First-principles data

Compound & Symmetry & Case & Method & Work function [eV] \\
\hline
KSn3Te4 & Cmmm, #65 & (201) face & r²SCAN+rVV10 & 4.08 \\